1. Cs3K2AgSb2 (space group R-3m, #166), -4.5% biaxial strain in the (0001) plane: r²SCAN wavenumber of the lowest-lying optical phonon at the Brillouin zone centre (negative if imaginary) 43.09 cm^-1
2. AgAlGeO4 (space group I-4): PBEsol wavenumber of the lowest-lying optical phonon at the Brillouin zone centre (negative if imaginary) 64.67 cm^-1, mean high-frequency relative permittivity 3.383, κL,c(300 K) 2.225 W/m-K, directionally averaged lattice thermal conductivity at 300 K without isotope scattering 2.206 W/m-K, n_avg (long-wavelength limit, mean over directions) 1.839
3. ZrMo2N3 (space group P4/mmm, #123): PBEsol wavenumber of the lowest-lying optical phonon at the Brillouin zone centre (negative if imaginary) -350.5 cm^-1
4. ZrIrZnIn (space group F-43m, #216), +1% uniaxial strain along [110]: HSE06 wavenumber of the lowest-lying optical phonon at the Brillouin zone centre (negative if imaginary) 97.95 cm^-1